compound	system	functional	remark	electron affinity χ [eV]
PbO	isolated sheet	hybrid DFT (HSE06)	-	1.75
MoWTe4	sheet	DFT-LDA	-	3.86
MnFeBr4	isolated sheet, uniaxial strain of +2% in the sheet plane, transverse to the shortest primitive vector	DFT (r2SCAN)	-	4.69
Hf2Pt2Se3S5	isolated sheet, biaxially strained in plane by +1.5%	DFT (PBE)	-	4.70
SnTe	sheet	DFT (PBEsol)	-	3.45
Pb2SSe	isolated sheet	LAK	doubtful: the k-points may have missed a band edge, or a crossing of bands	3.02
Sb2Se2Te	sheet, +4.5% biaxial strain in its plane	SCAN	doubtful	5.05
Zr2TiS3Se3	isolated sheet	hybrid DFT (HSE06)	doubtful	5.04
GaS	isolated sheet, lattice fixed to that of GaSe	DFT (PBEsol)	-	4.54
Sb2AsPO8	isolated sheet	DFT-LDA	doubtful	3.16
HfSn3S7Se	isolated sheet	HSE03	-	5.77
SbI3	isolated sheet	DFT (PBEsol)	-	3.92
MnPS3	isolated sheet	rSCAN	not the ground state	5.10
CuF2	isolated sheet, lattice fixed to that of AgF2	MS2	-	6.23
Al4Se3S	isolated sheet	HSE06@PBE	-	3.62
Hf2S2SeTe	isolated sheet	DFT (PBE)	doubtful	5.10
In3GaS4	isolated sheet	r2SCAN+D3(BJ)	doubtful	4.60
Re2Se3S	isolated sheet	hybrid DFT (HSE06)	doubtful	3.82
Hf2ZrS2Se4	isolated sheet	HSE06@PBE	-	4.67
ZrSSe	isolated sheet	DFT-LDA	doubtful	5.37
Hf2S3Se	sheet, +1.5% uniaxial strain in its plane, at right angles to a shortest lattice vector	DFT (PBE)	-	5.05
Pt2S3Se	isolated sheet	DFT (PBEsol)	doubtful	4.33
CaZnCl4	isolated sheet, biaxially strained in plane by +0.75%	DFT (PBE)	-	3.89
CaPb3I8	sheet, +3% biaxial strain in its plane	PBE+D3(BJ)	-	3.94
As2Se3	isolated sheet	DFT (PBEsol)	-	3.82
Sn2Ge2P2IBr	isolated sheet	r2SCAN+D3(BJ)	doubtful	4.22
SnS2	sheet	r2SCAN+SOC	-	5.15
Ge2CO2	isolated sheet, biaxially strained in plane by +3%	PBE0@PBE	-	5.05
Ga6Te3Se2S	isolated sheet, uniaxial strain of +1.5% parallel to the shortest primitive vector	DFT (r2SCAN)	doubtful	4.20
GeSb2SeTe3	isolated sheet, uniaxial strain of -0.5% parallel to the shortest primitive vector	DFT (PBE)	doubtful	4.65
Al6Te3SeS2	isolated sheet	DFT-LDA	doubtful	4.10
Sb2S3	isolated sheet, uniaxial strain of +0.8% parallel to the shortest primitive vector	HSE06@PBE	-	5.04